Calculated properties

| compound | symmetry | case | theory | remark | result |
|---|---|---|---|---|---|
| an O vacancy near the interface of Hf0.5Zr0.5O2/SiO2 on Si(001) | - | 0.9 Å into the amorphous Hf0.5Zr0.5O2 from interface 3, the second interface of SiO2 with Hf0.5Zr0.5O2, at a site bonded to 1 Si + 2 Zr | HSE06 | one site in one model; one charge is only metastable; the glass itself may hold the carrier; includes a wider rearrangement of the stack; not converged with the cell's size; a lower structure may be missing; this method missed its lab check; includes rebonding | mass-weighted distortion ΔQ (+2/+1) 19.5 amu^½ Å |
| interstitial H near the Si3N4/Al0.25Ga0.75N interfaces on both polar faces | - | 1.7 Å into the amorphous Si3N4 from interface 1, the metal face, (0001), of Al0.25Ga0.75N against Si3N4, bonded to 1 N at charge +1, bonded to 1 Ga at charge -1 | HSE06 | one site in one model; the defect moves or rebonds away from this site; this method missed its lab check; includes rebonding | mass-weighted distortion ΔQ (+1/-1) 6.7 amu^½ Å |
| β-gallium(III) oxide | - | C-for-O substitution (CO), O site, CN = 3 (Ga), d_avg = 1.87 Å, M = 0 μB (q = +2), 1 μB (q = +1), metastable at q = +2 | r²SCAN | one charge is never the lowest (negative U) | total mass-weighted distortion ΔQ (+2/+1) 3.25 amu^½ Å; maximum ionic displacement between the +2 and +1 charge states 0.24 angstrom |
| C | Fd-3m | Sb on C's site, net spin 0 μB at charge +1 and 1 μB at charge 0 | DD-r2SCAN | - | total mass-weighted distortion ΔQ (+1/0) 1.16 amu^½ Å; maximum ionic displacement between the +1 and 0 charge states 0.09 angstrom |
| monoclinic hafnia | No. 14 | F-vacancy pair (FO–VO), at O sites with 4 Hf neighbors (average 2.20 Å) and 3 Hf neighbors (average 2.08 Å), spin moment 0 μB in the -1 charge state and 1 μB in the -2 charge state | r²SCAN | one charge would lose its carrier to a band | total mass-weighted distortion ΔQ (-1/-2) 2.31 amu^½ Å; maximum ionic displacement between the -1 and -2 charge states 0.16 angstrom |
| 4H-silicon carbide | - | Ti-vacancy pair (TiSi–VC), at the h site of C and the k site of Si, spin moment 0 μB in charge state +2 and 1 μB in charge state +1 | HISS | - | total mass-weighted distortion ΔQ (+2/+1) 1.34 amu^½ Å; maximum ionic displacement between the +2 and +1 charge states 0.15 angstrom |
| wurtzite gallium nitride | No. 186 | Sc-vacancy pair (ScGa–VGa), spin state with total moment 1 μB for defect charge -2 and 0 μB for defect charge -3 | r²SCAN | - | total mass-weighted distortion ΔQ (-2/-3) 1.45 amu^½ Å; maximum ionic displacement between the -2 and -3 charge states 0.09 angstrom |
| HfZrO4 | Pc | Y on Hf's site, net spin 1 μB at charge 0 and 0 μB at charge -1 | DD-r2SCAN | the same atoms are lower as another defect | total mass-weighted distortion ΔQ (0/-1) 3.24 amu^½ Å; maximum ionic displacement between the 0 and -1 charge states 0.16 angstrom |
| bixbyite indium(III) oxide | No. 206 | Cr-for-In substitution (CrIn), In site, CN = 6 (O), d_avg = 2.19 Å, M = 2 μB (q = +1), 3 μB (q = 0), metastable at q = 0 | DD-r2SCAN | - | total mass-weighted distortion ΔQ (+1/0) 1.92 amu^½ Å; maximum ionic displacement between the +1 and 0 charge states 0.19 angstrom |
| rutile germania | No. 136 | Ti-for-Ge substitution (TiGe), spin state with total moment 0 μB for defect charge 0 and 1 μB for defect charge -1 | HISS | - | total mass-weighted distortion ΔQ (0/-1) 1.00 amu^½ Å; maximum ionic displacement between the 0 and -1 charge states 0.08 angstrom |
| wurtzite aluminum nitride | - | Zn-for-Al substitution (ZnAl), spin state with total moment 2 μB for defect charge +1 and 1 μB for defect charge 0 | r²SCAN | one charge would lose its carrier to a band | total mass-weighted distortion ΔQ (+1/0) 0.85 amu^½ Å; maximum ionic displacement between the +1 and 0 charge states 0.07 angstrom |
| InGaZnO4 (IGZO) | No. 10 | Li-H pair (Li_Zn–H_i), cation-ordered structure, total magnetic moment 1 μB for q = +1 and 0 μB for q = 0 | HISS | - | total mass-weighted distortion ΔQ (+1/0) 2.92 amu^½ Å; maximum ionic displacement between the +1 and 0 charge states 0.16 angstrom |
| zinc blende SiGe | No. 216 | Se-for-Si substitution (SeSi), ordered-alloy cell, N↑ − N↓ equivalent to 0 μB with defect charge +2 and 1 μB with defect charge +1 | r²SCAN | - | total mass-weighted distortion ΔQ (+2/+1) 0.60 amu^½ Å; maximum ionic displacement between the +2 and +1 charge states 0.02 angstrom |
| an O vacancy near the interface of amorphous SiO2 on amorphous InGaZnO4 (model 2) | - | 5.7 Å into the amorphous SiO2 from interface 2, at a site bonded to 2 Si | HSE06 | one site in one model; this method missed its lab check; includes rebonding | mass-weighted distortion ΔQ (+2/0) 19.3 amu^½ Å |
| alpha-quartz silica | - | Nb-for-Si substitution (NbSi), spin state with total moment 2 μB for defect charge -1 and 1 μB for defect charge -2 | HISS | - | total mass-weighted distortion ΔQ (-1/-2) 10.91 amu^½ Å; maximum ionic displacement between the -1 and -2 charge states 1.43 angstrom |
| corundum (aluminum oxide) | - | Ga-for-Al substitution (GaAl), spin state with total moment 1 μB for defect charge -1 and 0 μB for defect charge -2 | r²SCAN | one charge is never the lowest (negative U) | total mass-weighted distortion ΔQ (-1/-2) 2.72 amu^½ Å; maximum ionic displacement between the -1 and -2 charge states 0.26 angstrom |